Calculated properties

DFT (PBEsol) run on Sc6CoTe2 (P-62m), -0.5% uniaxial strain along [0001] finished: volume = 20.8 Å³ per atom
MACE-MPA-0 (machine-learned potential) run on SrVSb2 (I4/mmm) finished: volume = 27.8 Å³ per atom
DFT (PBEsol) run on Ga3V3N8 (P-6), +2% biaxial strain in the (0001) plane finished: volume = 13.2 Å³ per atom
SevenNet-0 (machine-learned potential) run on RuPt4 (I4/mmm), +0.75% biaxial strain in the (001) plane finished: volume = 15.5 Å³ per atom